DFT results

| Compound | Symmetry | System | Theory | Remark | Result |
|---|---|---|---|---|---|
| trigonal ordered Ga0.5Al0.5P0.75As0.25(11-20) surface | #156 | t_film = 5.8 Å | HSE06 | - | valence band maximum below the vacuum level 6.1 eV |
| hexagonal InGaAlN3 | #186 | neutral vacant N site (Vac(N)) (next to 1 Ga and 3 In), simulation box of 48 atoms | r²SCAN | doubtful | total spin magnetic moment of the cell 0.375 μB; maximum local spin moment 0.020 μB |
| tetragonal Pt2Ag3(101) surface | #139 | t_film = 5.5 Å | PBEsol | - | WF 4.9 eV |
| Ta3AlC2 MAX phase | - | Hf-on-Ta substitution (Hf(Ta)) (3-fold site), 4.17% Hf doping | r²SCAN | - | a 3.096 Å; cell length c 19.19 Å; average bond length at the dopant site (3 nearest neighbors) 2.229 Å; atomic volume change ΔΩ/Ω0 0.518 % |
| orthorhombic Si4C3Ge | #31 | - | LDA | - | electronic DOS in a window of about ±0.4 eV centered on the Fermi energy 0.126 states/eV per atom |
| orthorhombic Sc2Ag2Al | #65 | - | r²SCAN | - | cell volume per atom 19 Å^3/atom |
| Mg2LaZn2Sn2 | - | (11-20)-oriented film, ~9 Å thick, indexed on the ordered crystal's axes, outermost Mg replaced by Li | HSE06 | - | theoretical E_gap 0.0 eV |
| tetragonal CaNi4Si6 | #121 | - | MACE-MPA-0 (machine-learned potential) | without LO-TO splitting | top zone-centre optical mode 421 cm⁻¹ |
| monoclinic ordered Sc0.25In0.25Al0.5N(010) surface | #12 | t_film = 6.1 Å | HSE06 | - | CBM depth below vacuum 3.2 eV |
| orthorhombic ordered Sn0.2Ge0.8Se0.3S0.3Te0.4 | #38 | - | PBEsol | - | cell volume per atom 24 Å^3/atom |
| rhombohedral YAgOSe(11-20) surface | #166 | t_film = 7.9 Å | HSE06 | - | valence band maximum below the vacuum level 5.6 eV |
| tetragonal AuCu8(100) surface | #139 | t_film = 11.6 Å | HSE06 | - | WF 4.2 eV |
| orthorhombic MoP2 | #36 | Au-on-Mo substitution (Au(Mo)), site fraction 1/12 | r2SCAN+SOC | doubtful: it includes the strain energy of another functional's geometry | substitution energy E_sub 4.0 eV |
| trigonal Nb4V2CN5 | #156 | As-on-N substitution (As(N)) (site 4 of 5), site fraction 1/20 | r2SCAN+SOC | - | electronic DOS in a window of about ±0.4 eV centered on the Fermi energy 0.368 states/eV per atom |
| rhombohedral Mg2Pd3Sn2 | #160 | neutral vacant Sn site (Vac(Sn)) (11-fold site), pure-element reservoirs, 28-atom supercell | LDA | doubtful: it includes the strain energy of another functional's geometry | formation energy 2.4 eV |
| tetragonal SrNi4SbAs2 | #123 | neutral interstitial Sr (Sr(i)), simulation box of 32 atoms | r²SCAN | - | electronic DOS in a window of about ±0.4 eV centered on the Fermi energy 0.785 states/eV per atom |
| rhombohedral ordered Hf0.5Zr0.5Ge | #166 | - | r²SCAN | - | a 3.854 Å; cell length c 18.82 Å |
| hexagonal MoPt3Ni3 | #176 | - | PBEsol | - | C33 410.6 GPa; C44 61.21 GPa; Hill-averaged Poisson ratio 0.372; longitudinal acoustic velocity (polycrystalline average) 4.857 km/s; transverse wave speed cT in a polycrystalline solid 2.195 km/s; elastic-constant Debye temperature TD 312.4 K |
| tetragonal TaPd5Zn4 | #123 | - | PET-MAD-S 1.6 (machine-learned potential) | - | bulk modulus B0 142 GPa |
| tetragonal TaMoN(101) surface | #129 | t_film = 11.4 Å | PBEsol | doubtful | electronic DOS in a window of about ±0.2 eV centered on the Fermi energy 0.515 states/eV per atom |
| Mg3Au2InGe3 | Cm | - | HSE06 | - | electronic DOS in a window of about ±0.4 eV centered on the Fermi energy 0.267 states/eV per atom |
| orthorhombic Al6As5Sb | #25 | Ge-on-Al substitution (Ge(Al)) (site 1 of 4), site fraction 1/12 | vdW-DF3-opt1 | - | theoretical widest gap in the density of states around EF 0.456 eV; theoretical electronic gap between occupied and empty levels 0.000 eV |
| monoclinic NiMn | #10 | - | PBEsol+DMFT | - | maximum long-time d-shell magnetic moment in the paramagnetic phase 2.636 μB; largest instantaneous d-shell moment m_inst 3.070 μB |
| tetragonal Ti5Se4 | #87 | Cr-on-Ti substitution (Cr(Ti)) (7-fold site), site fraction 1/15 | HSEsol | - | electronic DOS in a window of about ±0.4 eV centered on the Fermi energy 0.484 states/eV per atom |
| orthorhombic HgP2 | #33 | Cd-on-Hg substitution (Cd(Hg)), 6.25% Cd doping | HSE06 | - | a 9.863 Å; cell length b 5.434 Å; cell length c 5.163 Å; average bond length at the dopant site (4 nearest neighbors) 2.583 Å; atomic volume change ΔΩ/Ω0 0.098 % |
| rhombohedral Ti2Cr2C3N | #166 | neutral Ti on the Cr site (Ti(Cr)), simulation box of 32 atoms | r²SCAN | - | electronic DOS in a window of about ±0.4 eV centered on the Fermi energy 0.460 states/eV per atom |
| hexagonal SrCuAs | #187 | - | HSE06 | - | electronic DOS in a window of about ±0.4 eV centered on the Fermi energy 0.095 states/eV per atom |
| tetragonal ordered In0.5Ga0.375Al0.125Se | #111 | Hg-on-In substitution (Hg(In)), site fraction 1/8 | HSE06 | - | electronic DOS in a window of about ±0.4 eV centered on the Fermi energy 0.160 states/eV per atom |
| HfV6Ga6 | Immm | neutral Hf-on-V antisite (site 2 of 2), 26-atom cell | r²SCAN | - | electronic DOS in a window of about ±0.4 eV centered on the Fermi energy 0.774 states/eV per atom |
| In3SbSe2 | I4/mmm | neutral In-on-Sb antisite, 30-atom cell | MS-PBEl | - | electronic DOS in a window of about ±0.4 eV centered on the Fermi energy 0.311 states/eV per atom |
| tetragonal LaAu2ZnAl(100) surface | #119 | t_film = 6.3 Å | PBEsol | - | WF 3.9 eV |
| monoclinic ordered Sn0.8Ge0.2Te | #12 | neutral Sn on the Te site (Sn(Te)) (site 2 of 3), pure-element reservoirs, 30-atom supercell | PBEsol | doubtful | formation energy 1.0 eV |